With harmonic transition-state theory on rev-vdW-DF2, we obtain for the reaction cyclo[CH2CH2CH2CH2CH2]* → cyclo[CH2CH2CH2CH2CH]* + H* on N-terminated ε-TaN(10-11) (remark: this method missed its lab check on barriers) a log10 of the forward rate constant in s⁻¹ (200 °C) of 10.1, a log10 of the forward rate constant in s⁻¹ (300 °C) of 10.4, a log10 of the forward rate constant in s⁻¹ (400 °C) of 10.7, a log10 of the backward rate constant in s⁻¹ (300 °C, per site at unit coverages) of 1.6 and a log10 of the reaction probability per collision from the gas (300 °C) of -0.1.